| Formula | Space group | Case | Theory | Remark | Result | experiment |
|---|---|---|---|---|---|---|
| LiZnN | F-43m | - | diffusion Monte Carlo on cohesion (with LDA's fixed nodes, against r2SCAN) | - | DMC correction to the cohesive energy 0.01 eV atom⁻¹ | - |
| Y2MgO | R-3m | - | r²SCAN | - | volume 21.4 Å³/atom | - |
| FePt5 | No. 65 | - | r2SCAN+rVV10 | - | formation energy -0.22 eV atom⁻¹ | - |
| Tl3S2 | P21/m | start: r²SCAN | G0W0 from r2SCAN | - | minimum over k of E_c(k) − E_v(k) in r2SCAN-based G0W0 1.45 eV; difference between the direct and fundamental band gaps (G0W0 from r2SCAN) 0.13 eV | - |
| KLaTe2 | R-3m | - | r²SCAN | - | total magnetic moment per atom 0.00 Bohr magnetons per atom | - |
| Ga2GeSe | No. 122 | - | r2SCAN+rVV10 | - | −ΔE_rxn for O2 uptake 7.18 eV per molecule; first-step gravimetric O2 capacity 5.5 % | - |
| V2GeN | No. 194 | - | r²SCAN | - | B_0 159 GPa | - |
| alpha-RbN3(100) slab | - | - | r2SCAN+rVV10 | - | surface formation energy 0.31 J/m² | - |
| TiNb3Al2C2 | No. 156 | - | r²SCAN | - | total magnetic moment per atom 0.00 Bohr magnetons per atom | - |
| MnCo5Ga4 | R-3m | - | r²SCAN | the magnetic order is undecided | total magnetic moment per atom 0.00 Bohr magnetons per atom | - |
| CrTa2S6(20-1) slab | No. 12 | - | r²SCAN | - | surface formation energy 0.04 J/m² | - |
| V2CAs MAX phase(10-10) slab | - | - | r²SCAN | - | surface formation energy 1.60 J/m² | - |
| MnFeB2 | No. 11 | double counting: fixed, bands: pbesol, kelvin: 600 | PBEsol+DMFT at 600 K with a fixed double counting | - | DMFT magnetic-ion character of the band-edge states (lesser of the two edge values, 0 if there is no gap or a broad band defines it) 0.00 % | - |
| Zr2AuBe2 | No. 127 | species: O2 | r²SCAN | - | −ΔE_rxn for O2 uptake 11.14 eV per molecule; first-step gravimetric O2 capacity 12.1 % | - |
| K2S2 | No. 189 | - | r2SCAN+rVV10 | - | B_0 22 GPa | - |
| InGeTe3 | No. 162 | - | HSE06 | - | calculated direct gap E_g^dir 1.30 eV | - |
| Sc5Ru4Pb | No. 166 | - | r²SCAN | - | total magnetic moment per atom 0.00 Bohr magnetons per atom | - |
| cubic K2LiAlF6(111) slab | - | - | r²SCAN | - | surface formation energy 0.48 J/m² | - |
| beryl (Be3Al2Si6O18) | - | (11-20)-oriented surface | r²SCAN | perhaps lowered by a distortion | surface formation energy 1.76 J/m² | - |
| B82-Zr2Al | - | - | r²SCAN | - | calculated density 5.64 g/cm³; E_compound − E_competing phases 11 meV per atom; cohesive energy of the solid 5.38 eV atom⁻¹; density of states at the Fermi level 0.84 per eV per atom | Zr2Al (phase not stated): density = 5.654 g/cm³ (X-ray density) |
| TcCo4Sn6 | No. 121 | - | r²SCAN | - | calculated density 8.73 g/cm³; E_compound − E_competing phases 215 meV per atom; cohesive energy of the solid 3.85 eV atom⁻¹; density of states at the Fermi level 0.30 per eV per atom | - |
| Ti4MoN4 | No. 87 | - | PBEsol+DMFT at 600 K, paramagnetic | with its metals' d counts shifted unequally | DMFT mass enhancement 1/Z 1.15; electronic specific heat coefficient γ per formula unit from dynamical mean-field theory 9.2 mJ/(mol K²) | - |
| InAl2N3(110) slab | No. 36 | - | r²SCAN | - | surface formation energy 1.94 J/m² | - |
| YSbS4 | P-1 | - | r2SCAN+rVV10 | - | modulus of elasticity in shear 13 GPa; Young modulus 33 GPa | - |
| VCo2Pt | R-3m | double counting: fixed, kelvin: 600 | PBEsol+DMFT at 600 K with a fixed double counting | - | DMFT magnetic-ion character of the band-edge states (lesser of the two edge values, 0 if there is no gap or a broad band defines it) 0.00 % | - |
| SiClF3(11-1) slab | No. 4 | - | r2SCAN+rVV10 | - | surface formation energy 0.11 J/m² | - |
| CaSi6N8 | Imm2 | - | HSE06 | - | calculated band gap 4.44 eV | - |
| ordered AuI1.5Br0.5(111) slab | No. 2 | - | r2SCAN+rVV10 | - | surface formation energy 0.16 J/m² | - |
| Ta5Mn4Ru(111) slab | No. 123 | no spin | r²SCAN | - | work function Φ 4.50 eV | - |
| hexagonal perovskite BaNiO3 | - | - | r²SCAN | - | modulus of elasticity in shear 29 GPa; Young modulus 80 GPa | - |
| MoP4 | No. 15 | - | r²SCAN | - | calculated density 4.48 g/cm³; cohesive energy of the solid 4.23 eV atom⁻¹; density of states at the Fermi level 0.06 per eV per atom | - |
| VRe2O9 | No. 130 | - | r2SCAN+rVV10 | - | B_0 35 GPa | - |